| crystal | system | functional | remark | bond dissociation energy D_0 [eV] |
|---|---|---|---|---|
| gas-phase TaCl4(CF3COCHCOCF3) → TaCl4 + CF3COCHCOCF3 | hfac: hexafluoroacetylacetonato | r2SCAN-D4//ωB97X-D3(BJ) | not checked against measurements | 4.31 |